Computed values

Task: estimate the optB88-vdW//r2SCAN+rVV10 result for the reaction O-H* + ZrCl4 → O-ZrCl3* + HCl at a full inhibitor layer of butanethiol (bound by BuSH + OH* → C4H9S* + H2O; 3.3 per nm²), less one molecule per cell, on amorphous HfO2 with 6.7 OH per nm² (1.19 nm² cell) (remark: not checked against measurements; an unconfirmed saddle; one patch of a glass that a learned potential made).
Answer: transition-state energy (relative to the separated reactants) -0.81 eV, activation barrier (from the adsorbed state) 0.91 eV and shift of the transition-state energy by the inhibitor (inhibited less uninhibited surface, each at its best site) 0.67 eV

Q: What does r2SCAN+rVV10 give for the reaction O-H* + Si(NCO)4 → O-Si(NCO)3* + HNCO on methylated amorphous SiO2 with 2.8 Si-CH3/nm² and 1.4 OH/nm² (model of SiOCH) (1.45 nm² cell) (remark: not checked against measurements; one patch of a glass that a learned potential made; the slab may have a lower form)?
A: The reaction energy (from the separated reactants to the adsorbed products) is -1.19 eV, the reaction energy (from the separated reactants to the separated products) is -0.72 eV, the reaction energy (from the separated reactants to the separated products, with the surface annealed) is -0.85 eV and the desorption energy of the gaseous product is 0.47 eV.

Q: What does RPBE//r2SCAN+rVV10 give for an inhibitor layer of (dimethylamino)trimethylsilane (bound by SiMe3(NMe2) → SiC5H14N* + ½ H2) on bare (10-10) face of ruthenium (0.92 nm² cell) (remark: r2SCAN+rVV10 missed its lab check on layers' densities and losses; its electronic state is in doubt)?
A: The reaction energy per added molecule (from 0 to 1.1 per nm²) is 0.55 eV.

Q: What does transition-state theory on rev-vdW-DF2//r2SCAN+rVV10 give for the reaction Mo(CO)6 → Mo(CO)5* + CO* at a full inhibitor layer of benzenethiol (bound by PhSH → C6H5S* + ½ H2; 2.8 per nm²), less one molecule per cell, on bare TiN(100) (1.78 nm² cell, gas at 10 Pa) (remark: not checked against measurements; the inhibitors move aside, over an unknown barrier; with estimated vibrations)?
A: The log10 of the reverse rate constant in s⁻¹ (250 °C) is 5.1.

Task: estimate the transition-state theory on optB88-vdW//r2SCAN+rVV10 result for the reaction [C4H9S]* + AlCl3 → Cl* + [C4H9S]AlCl2* at a full inhibitor layer of butanethiol (bound by BuSH → C4H9S* + ½ H2; 6.1 per nm²), less one molecule per cell, on bare (110) face of tungsten (1.48 nm² cell, gas at 10 Pa) (remark: not checked against measurements; from a constrained structure, not a true saddle; the reference layer relaxed to a lower form; the top may be a constrained point on the way into the layer; with estimated vibrations).
Answer: Arrhenius activation energy of the reaction from the adsorbed state (250 °C) 0.51 eV, log10 of the rate constant of the reaction from the adsorbed state in s⁻¹ (250 °C) 7.1 and log10 of the reaction probability per collision (250 °C) -4.9

Q: What does rev-vdW-DF2//r2SCAN+rVV10 give for the reaction C12H28NSi* + H2O → SiMe2(nOct)(NMe2) + OH* at a full inhibitor layer of (dimethylamino)dimethyl(octyl)silane (bound by SiMe2(nOct)(NMe2) → SiC12H28N* + ½ H2; 1.3 per nm²) on bare (111) face of copper (1.48 nm² cell) (remark: r2SCAN+rVV10 missed its lab check on layers' densities and losses)?
A: The reaction energy (from the separated reactants to the adsorbed products) is -0.58 eV, the reaction energy (from the separated reactants to the separated products) is 0.84 eV, the reaction energy (from the separated reactants to the separated products, with the surface annealed) is 0.71 eV and the desorption energy of the gaseous product is 1.42 eV.